Ba3SeS2 [C2/c]
functional: r2SCAN+rVV10
C$_{46}$: 11.9 GPa

BaAu$_5$Si$_2$ [Pnma]
functional: r²SCAN
ΔE$_f$: -0.44 eV per atom

La$_2$Ni$_4$ZnSb$_3$ [P$\bar{4}$m2]
functional: r²SCAN
CIE 1976 lightness: 73
color coordinate a*: -4
color parameter b*: 6
C*$_{ab}$: 8

LaMgPd4Ga2 [R-3m]
functional: r²SCAN
ε$_1$ at 633 nm: -8.7
imaginary part of the dielectric constant at a wavelength of 633 nm: 9.0

Hf2NiSb [P21/m]
functional: r²SCAN
mean Bader basin volume V$_{Bader}$ of Hf: 15.5 Å^3
mean Bader basin volume V$_{Bader}$ of Ni: 18.8 Å^3
mean Bader basin volume V$_{Bader}$ of Sb: 27.1 Å^3

Y$_5$CuW$_8$O$_{32}$ [C2]
functional: HSE
calculated minimum vertical gap between the valence and conduction bands: 1.95 eV
calculated energy gap including spin-orbit interaction: 1.89 eV
calculated lowest direct energy gap with spin–orbit effects: 1.89 eV

YAgAl [P-62m]
functional: r²SCAN
ΔE$_f$: -0.45 eV per atom

Sc$_4$PTe$_3$ [Cmmm]
functional: r²SCAN
electric field gradient V$_{zz}$ at P: -0.81 ×10²¹ V/m²
EFG asymmetry (P): 0.04